DFT results

r2SCAN predicts that oxygen at the (10-12)[1-210] symmetric tilt grain boundary in hcp titanium (one solute atom per 0.81 nm²) (remark: not checked against measurements; the host has moments that may be an artifact) has a surface binding energy of the solute relative to an interstitial site in bulk Ti, negative for binding, at the most stable site on either fracture surface of -0.06 eV.